DFT results

At the GGA-PBEsol level, the (001) surface of InGa2AlS6 in C2/c (9.3 Å film) shows an E<sub>vac</sub> − E<sub>VBM</sub> of 6.48 eV.

At the HSE level, Cd substituting for Tl (site 1 of 2) in ScTl2SbTe4 in P2/m (1 in 8) (remark: doubtful: it includes the strain energy of another functional's geometry) shows an energy of substitution of 0.76 eV.

According to r²SCAN, Mo<sub>12</sub>Co<sub>3</sub>Ir in Fm-3 has a density of 10.70 g/cm^3, an average nearest-neighbor distance ⟨d<sub>NN</sub>⟩ of 2.516 Å, a lattice parameter along the a axis of 9.810 Å, an average distance from Ir to its 12 nearest neighbors of 2.774 Å and an average distance from Co to its 12 nearest neighbors of 2.731 Å.

According to HSE, a neutral Ti vacancy (site 3 of 3) in H2Ti6O13 in C2/m (42-atom cell) has a mean radial shift ⟨Δr⟩ of the defect's first neighbours (negative if inward) of 0.335 Å and a greatest distance moved by any host atom of 1.360 Å.

At the GW (G0W0@r2SCAN) level, HgP<sub>2</sub> in Cm shows a calculated maximum bandgap in the neighbourhood of the Fermi energy of 0.975 eV and a calculated energy gap between occupied and unoccupied states of 0.975 eV.

According to HSE, HfPd<sub>14</sub>Al in P4/mmm has a DOS near E<sub>F</sub> (about ±0.4 eV) of 0.615 states/eV per atom.

At the GGA-PBEsol level, Li substituting for Ag in AgCu5Zn4 in P4/mmm (1 in 4) shows a DOS near E<sub>F</sub> (about ±0.4 eV) of 0.272 states/eV per atom.

At the r²SCAN level, the (110) CsPSSe<sub>2</sub> surface in Immm (film thickness 11.4 Å) shows an E<sub>surf</sub> of 0.08 J/m^2.

According to DD-r2SCANH, a neutral Cu-site vacancy in Sr<sub>2</sub>CuF<sub>6</sub> in Cmce (periodic cell with 36 atoms) has a calculated energy gap between occupied and unoccupied states of 3.131 eV, a net magnetic moment of the simulation cell (spin only) of 5 μ_B and a maximum spin magnetic moment on a single atom of 1.478 μ_B.

According to LDA, a neutral native S interstitial in Al<sub>2</sub>SSe<sub>2</sub> in Imm2 (45-atom simulation cell, with respect to the elemental phases) (remark: doubtful: it includes the strain energy of another functional's geometry) has a defect formation energy of 0.32 eV.

According to HISS, the (100) Ti<sub>2</sub>Pd<sub>2</sub>Ag surface in P4/mbm (film thickness 14.8 Å) (remark: doubtful: it includes the strain energy of another functional's geometry) has an E<sub>surf</sub> of 1.97 J/m^2.

At the GGA-PBEsol level, a neutral Te-site vacancy (site 2 of 2) in La<sub>8</sub>GeTe<sub>4</sub>S<sub>3</sub> in R-3m (periodic cell with 32 atoms) shows a DOS near E<sub>F</sub> (about ±0.4 eV) of 0.550 states/eV per atom.

At the r²SCAN level, neutral Te on the Ti site (site 1 of 2) in Ti<sub>3</sub>NTe in Cmcm (periodic cell with 30 atoms) shows a DOS near E<sub>F</sub> (about ±0.4 eV) of 0.628 states/eV per atom.

At the r²SCAN level, Sc3As2 in Pnma shows a heat of formation of -1.35 eV atom⁻¹.

At the GGA-PBEsol level, Pt<sub>6</sub>Cu<sub>2</sub>Zn in Fmmm shows a volume of 14.0 Å3/atom.

According to r2SCAN+rVV10, an In-on-vanadium substitution in Y<sub>2</sub>VO<sub>5</sub> in C2/c (sublattice concentration 1/4) (remark: doubtful: it includes the strain energy of another functional's geometry) has an energy of substitution of 3.02 eV.

According to vdW-DF-cx, a N-on-O substitution (site 1 of 4) in Zn<sub>2</sub>Si<sub>3</sub>O<sub>8</sub> in C2/m (sublattice concentration 1/24) (remark: doubtful: it includes the strain energy of another functional's geometry) has an energy of substitution of 4.11 eV.

At the BEEF-vdW level, a Si-on-Hg substitution in β-mercury sulfide (sublattice concentration 1/27) (remark: doubtful) shows an energy of substitution of -0.79 eV.

At the SCAN+rVV10 level, a Li-on-Zn substitution in Au<sub>7</sub>Zn in Fm-3m (sublattice concentration 1/4) shows a DOS near E<sub>F</sub> (about ±0.4 eV) of 0.301 states/eV per atom.

According to HSE, an Ir-on-Pt substitution in Hf<sub>6</sub>PtSn in Pm-3 (sublattice concentration 1/4) has an energy of substitution of 0.52 eV.

According to MVS, the (100) VZnGa<sub>2</sub> surface in I-4m2 (film thickness 9.1 Å) (remark: doubtful) has a work function Φ of 4.52 eV.

According to MACE-MPA-0 (machine-learned potential), TaIrCo in P6<sub>3</sub>/mmc has a compression modulus of 320 GPa.

At the r²SCAN level, a Ni-on-Cu substitution in Hf<sub>4</sub>CuP in P4/mcc (sublattice concentration 1/4) shows an energy of substitution of -0.53 eV.

At the GGA-PBEsol level, MgNi4O8 in R-3m shows a lattice parameter along the a axis of 5.647 Å and a unit-cell parameter c of 14.59 Å.